DFT results

vacant O site near the boundary between non-crystalline ZrO2 and non-crystalline SiO2 (interface 2, depth 5.7 Å into a-ZrO2, 3 zirconium neighbors) was studied in HSE (remark: one site in one model; this method missed its lab check), where its A_iso(91Zr) of the atom with the highest spin population, q = -2 equals 12.0 MHz.